Q: What does DFT (r2SCAN) give for Mo4GaB4 (P-4m2)?
A: The modulus of elasticity in shear is 180 GPa and the elastic modulus (E) is 446 GPa.

Task: estimate the DFT (r2SCAN) result for W$_4$Co$_4$B$_3$C (Pm, monoclinic).
Answer: modulus of elasticity in shear 199 GPa and elastic modulus (E) 504 GPa

Q: What does r²SCAN+U give for Pt$_2$AuCrO$_6$ (C2/m, monoclinic)?
A: The modulus of elasticity in shear is 31 GPa and the elastic modulus (E) is 85 GPa.

Task: estimate the DFT (r2SCAN) result for CaY2Sb2Te (Immm).
Answer: modulus of elasticity in shear 35 GPa and elastic modulus (E) 86 GPa

Q: What does DFT (r2SCAN) give for Sc$_3$TlSb$_2$Te$_2$ (R-3m, rhombohedral)?
A: The modulus of elasticity in shear is 29 GPa and the elastic modulus (E) is 73 GPa.

Q: What does DFT (r2SCAN) give for ordered Ga$_{0.5}$Al$_{0.5}$F$_3$ (R-3, rhombohedral)?
A: The modulus of elasticity in shear is 59 GPa and the elastic modulus (E) is 124 GPa.

Q: What does r²SCAN+U give for CoAs$_2$O$_6$ (P-31m, trigonal)?
A: The modulus of elasticity in shear is 86 GPa and the elastic modulus (E) is 221 GPa.

Task: estimate the DFT (r2SCAN) result for TaN (P-6, hexagonal).
Answer: modulus of elasticity in shear 226 GPa and elastic modulus (E) 556 GPa
In the lab, TaN (hcp) shows a Young's modulus of 575.6 GPa.